DFT results

IrGe4 in P3121, No. 152, +2% uniaxial strain along [11-20]
functional: rMS-RPBEl
DOS near E_F (about ±0.4 eV): 0.229 states/eV per atom

ScS4 in P4/mcc, No. 124
functional: DFT (PBEsol)
E_f: -0.86 eV atom⁻¹

CsSrBiBr6 in P-31c
functional: DD-RSH-CAM
calculated electronic band gap: 6.08 eV

Mg2LaInSi in I4mm, No. 107
functional: HSE06 hybrid DFT
DOS near E_F (about ±0.2 eV): 0.448 states/eV per atom

Au2CoSn in F-43m, No. 216
functional: r2SCAN meta-GGA
length of lattice vector a: 6.556 angstrom
density: 13.47 g cm⁻³
average nearest-neighbor distance ⟨d_NN⟩: 2.839 angstrom

Hf6CoS2 in P-62m, No. 189
functional: r2SCAN meta-GGA
E_f: -0.72 eV atom⁻¹

LiSbSe2 in R-3m, No. 166
functional: HSE06 hybrid DFT
remark: doubtful: it includes the strain energy of another functional's geometry
E_f: -0.67 eV atom⁻¹

Cd4ZnSe5 in I-4, No. 82, -1.2% biaxial strain in the (001) plane
functional: r2SCAN meta-GGA
hole eff. mass (directional harmonic avg.): 0.242 m_e
strain energy: 1.380 meV/atom
mean in-plane stress (negative in compression): -0.608 GPa

orthorhombic MnCoSi, +3% biaxial strain in the (001) plane, other dimensions held
functional: AM05+SOC
DOS near E_F (about ±0.4 eV): 0.671 states/eV per atom
largest local spin magnetic moment μ_spin: 2.941 μ_B
magnitude of the largest atomic orbital magnetic moment: 0.032 μ_B
lab value: unstrained MnCoSi (TiNiSi type, Pnma): ordered moment 2.6 μB (for Mn)

C3H6CrN2O6 in P21/m, No. 11
functional: rVV10
remark: without LO-TO splitting
highest Γ-point phonon frequency: 3486 1/cm

Fe5Co2Ni in I4/mmm
functional: SevenNet-0 (machine-learned potential)
atomic volume: 11.2 Å^3/atom

Ag3AuSe6 in P-1, No. 2
functional: DFT (PBEsol)
DOS near E_F (about ±0.2 eV): 0.468 states/eV per atom

Co2NiGa in P4/mmm, No. 123, spins up-up-down-down
functional: r2SCAN meta-GGA
net spin moment: 0.00 Bohr magnetons per atom

BiSbO4 (bismuth antimonate) in Cmmm, No. 65
functional: SCAN
calculated electronic band gap: 1.27 eV

K2Al2Se3S in Pm, No. 6
functional: DFT (PBEsol)
lowest optical phonon frequency at Γ (imaginary shown as negative): 28.59 1/cm
energy at which optical absorption first reaches 10 per micrometre: 3.781 eV
R(589 nm): 14.36 %
index of refraction at 589 nm: 2.220
k (589 nm): 0.000
index of refraction at 193 nm: 2.116

Zn2MoO4 in C2/c, No. 15
functional: MACE-MPA-0 (machine-learned potential)
lowest optical phonon frequency at Γ (imaginary shown as negative): 12.58 1/cm